DFT results

We ran r²SCAN on interstitially incorporated Ge in amorphous AlN (q = +2, average of the lowest-energy sites of the cells) (remark: this method missed its lab check; a learned potential made the glass) and found that its distance from Ge to its nearest neighbor is 1.85 angstrom.
When Ge substituting for As at the Ga core of a 90° Shockley partial in AsGa in F4̄3m, No. 216 (Burgers vector 1/6⟨112⟩, line along ⟨110⟩, glide plane (111), core structure: glide set, with the double-period reconstruction, one defect per 16.0 Å of line) is calculated with r²SCAN, the distance between germanium and its closest atom in the bulk, charge -1 is 2.40 angstrom and the Löwdin partial charge of Ge in the bulk for the -1 charge state is -0.16 e.